Computed values

## bare Mo(110), surface Mo atom (bonded to 10 Mo, and to O of the adsorbate; 0.1 Å above the adsorbate-free surface's top heavy atom; one of 2 alike) beside the adsorbed product of the step MoO2Cl* → MoO2* + Cl* (earlier: MoO2Cl2 dissociates at its bond to Cl), coverage 0.89 per nm²
r2SCAN+rVV10 results
remark: the product may have lower forms
length of the shortest molybdenum–molybdenum bond: 2.62 angstrom
maximum bond distance r_max(Mo–Mo): 3.21 angstrom
distance from surface Mo to the bonded O atom of the adsorbate: 2.22 angstrom